Crystal; Symmetry; Method; Ti 3d partial density of states at the Fermi level per eV per Ti atom; Nb 4d partial density of states at the Fermi level per eV per Nb atom; Rh 4d partial density of states at the Fermi level per eV per Rh atom
Ti₂Nb₆Rh; C2/m; r2SCAN; 1.40; 0.98; 0.35